pseudomorphic Si0.5Ge0.5/Si(001), Ge atom (bonded to 2 Si at 2.41 to 2.53 Å and 1 Ge at 2.45 Å; 2.1 Å from the defect's centre; 6.3 Å into the Si0.5Ge0.5 from the interface) at a Ge vacancy (charge 0; 7.8 Å into the Si0.5Ge0.5 from the interface) in a stack by HSE06 ΔSCF (remark: atoms' shifts narrowly missed their lab check; one small model of the interface) → core-level Ge 2p binding-energy shift (relative to the same atom without the defect) -0.11 eV
GeO2 on Ge(001), Ge atom (bonded to 3 Ge at 2.47 to 2.49 Å; 0.0 Å from the defect's centre; 1.3 Å into the Ge from the interface) at a Ge dangling bond (backed by three Ge) (charge -1; 1.3 Å into the Ge from the interface) in a stack by HSE06 ΔSCF (remark: atoms' shifts narrowly missed their lab check; one small model of the interface) → core-level Ge 2p binding-energy shift (relative to the same atom without the defect) -1.14 eV